{"compound": "Zr2TiN4", "space_group": "Cmc21", "method": "DFT-r2SCAN", "volume per atom [Å³ per atom]": 11.3}
{"compound": "orthorhombic KLaNiN2", "space_group": "#62", "method": "DFT-r2SCAN", "volumetric mass density [g/cm3]": 4.36, "E_hull (compound itself excluded from the hull) [meV atom⁻¹]": 32, "cohesive energy [eV/atom]": 4.48}